Compound, Space group, System, expt., Theory, Remark, Result
PdAu2Zn2, R-3m, "(10-11) surface, 10.8 Å film", -, HSE06, doubtful: it includes the strain energy of another functional's geometry, surface energy 1.18 J/m²
TiAg2Al, -, "(110) film, about 8 Å thick, with Ta for the outermost Ti", -, r2SCAN, -, electronic density of states near the Fermi level (within about 0.2 eV) 0.717 states/eV per atom
Nb2FePtSn2, I-42d, "neutral Nb-on-Fe antisite, 24-atom cell", -, HISS, "doubtful: the moment doesn't fit the electron count, so bands are partly filled on this k-mesh", calculated gap between the highest occupied and lowest unoccupied levels 0.000 eV; net spin magnetisation per cell 2.75 μB; maximum spin magnetic moment on a single atom 2.419 μB
antifluorite dimagnesium carbide, -, "Rh_Mg center, x_Rh = 2.5%", -, EV93, doubtful: the cell's symmetry or starting geometry may have kept it from a lower structure, net spin magnetisation per cell 2.992 μB; maximum spin magnetic moment on a single atom 1.132 μB
titanium monosilicide (TiSi), "Cmcm, #63", "(010)-oriented surface, slab thickness = 9.3 Å", "bulk TiSi (Pnma): band gap 0 eV (metallic, no gap)", HSE06, -, calculated band gap Eg 0.00 eV
Sr6GeO8, Fm-3m, -, -, PBEsol, -, bulk modulus B 96 GPa
TaPt, "P4/nmm, #129", "Co_Pt center, 1 in every 16 substituted", -, PBEsol, -, ΔE_sub 1.10 eV
GaPb5STe5, "P1, #1", dopants far apart, -, r2SCAN, doubtful: the reference from which the result counts may be unsound, energy of the pair relative to the two isolated defects -0.583 eV
TiRh2Sn, I4/mmm, "W substituting for Ti, 1 in 8", -, optPBE-vdW, -, electronic density of states near the Fermi level (within about 0.4 eV) 0.642 states/eV per atom
CdZnS2, -, "(110) film, about 10 Å thick ({21-30} on the underlying hexagonal axes), with O for the outermost S", -, HISS, -, VBM depth below vacuum 7.13 eV
MgSc2Ir, P4/mmm, -, -, PBEsol, -, volume per atom 19.9 Å^3/atom
HfZrIr2W2, Imm2, -, -, MS-B86bl, -, volume per atom 17.3 Å^3/atom